Computed values

r2SCAN shifted to the HSE06 gap predicts that rhombohedral Tl2PbP2O7 (R32, #155) has a n_⊥c (λ = 589 nm) of 2.01 and a refractive index for 589 nm light polarised parallel to the c-axis of 1.92.

r2SCAN+rVV10 shifted to the HSE06 gap predicts that orthorhombic C8H13NO5S (Cmc21, #36) has a refractive index n_a at 589 nm of 1.67, a RI at 589 nm (along b) of 1.60 and a refractive index for 589 nm light polarised parallel to the c-axis of 1.70.

r2SCAN shifted to the HSE06 gap gives monoclinic Cd2PdPuO6 (C2/m, #12) a n(589 nm) for E ⊥ bc of 2.52, a refractive index for 589 nm light polarised parallel to the c-axis of 3.16 and a RI at 589 nm (along b) of 3.58.

r2SCAN+rVV10 shifted to the HSE06 gap gives K3TlPa2Te6 (C2/m) a refractive index at 589 nm at 35° to the c axis of 2.49, a 589 nm refractive index along an indicatrix axis inclined at 6° to b of 2.82 and a real part of the refractive index at 589 nm with the electric field 49° off the a axis of 2.94.

r2SCAN+rVV10 shifted to the HSE06 gap gives monoclinic ordered CdGeAs1.5P0.5 (C2, #5) a refractive index at 589 nm at 13° to the c axis of 4.51, a RI at 589 nm (along b) of 4.51 and a real part of the refractive index at 589 nm with the electric field 14° off the a axis of 4.80.

r2SCAN shifted to the HSE06 gap + SOC gives rhombohedral PbZn(SeO4)2 (R-3, #148) a n_⊥c (λ = 589 nm) of 2.01 and a refractive index for 589 nm light polarised parallel to the c-axis of 1.95.

r2SCAN shifted to the HSE06 gap gives trigonal AcAlNpO6 (P312, #149) a n_⊥c (λ = 589 nm) of 2.07 and a refractive index for 589 nm light polarised parallel to the c-axis of 1.97.

r2SCAN+rVV10 shifted to the HSE06 gap gives CCl2F2 (Fdd2) a refractive index n_a at 589 nm of 1.62, a RI at 589 nm (along b) of 1.51 and a refractive index for 589 nm light polarised parallel to the c-axis of 1.55.